{"formula": "TiPdIrAu", "sg": "I4̄m2", "case": "on the lattice of TiPdNiAu", "xc": "r²SCAN", "remark": "without LO-TO splitting", "highest optical phonon frequency at Γ [cm-1]": 254}
{"formula": "Ca3MgCu2", "sg": "P4/mmm", "case": "-1% biaxial strain in the (100) plane", "xc": "GGA-PBEsol", "remark": "without LO-TO splitting", "highest optical phonon frequency at Γ [cm-1]": 214}
{"formula": "La₄SnGe₃", "sg": "Cm", "case": "-3% biaxial strain in the (010) plane, other dimensions held", "xc": "r²SCAN", "remark": "without LO-TO splitting", "highest optical phonon frequency at Γ [cm-1]": 184}
{"formula": "KHBr2", "sg": "I4/mcm", "xc": "GGA-PBEsol", "remark": "without LO-TO splitting", "highest optical phonon frequency at Γ [cm-1]": 1035}